Computed values

rock salt scandium(III) nitride, neutral N<sub>i</sub>, 32-atom simulation cell
functional: rev-vdW-DF2
remark: doubtful: a missing or small moment may come from starting with too little spin, or none
D(E) averaged from about 0.4 eV below to about 0.4 eV above E<sub>F</sub>: 0.161 states/eV per atom

rhombohedral HfBi<sub>2</sub>CaO<sub>6</sub> [#146], Ge<sub>Bi</sub> (site 2 of 2), substitution level 1/6
functional: DFT (r2SCAN)
lattice parameter a: 5.891 Å
lattice parameter c: 14.77 Å
avg. dopant–NN distance (6 neighbors): 2.272 Å
volume change per atom: -0.664 %

orthorhombic Al<sub>3</sub>MoTi<sub>2</sub> (100) [#65], 4.1 Å thin film
functional: r2SCAN+SOC
calculated band-gap energy: 0.00 eV

hexagonal Ru<sub>2</sub>B<sub>3</sub> [#194], Zr<sub>Ru</sub>, substitution level 1/16
functional: MACE-MPA-0 (machine-learned potential)
substitution energy: 0.38 eV

monoclinic PtSSe [#12]
functional: BEEF-vdW
calculated band-gap energy: 0.21 eV

cubic AlNiCoTa (110) [#216], 6.3 Å thin film
functional: SevenNet-l3i5 (machine-learned potential)
γ<sub>surf</sub>: 1.68 J/m2

rhombohedral In<sub>6</sub>Ag<sub>3</sub>Au<sub>3</sub>NiCu<sub>2</sub> [#146]
functional: DFT (r2SCAN)
heat of formation: -0.08 eV per atom

tetragonal ZnRh<sub>5</sub> (101) [#123], 13.1 Å thin film
functional: r2SCAN+D3(BJ)-ATM
γ<sub>surf</sub>: 2.61 J/m2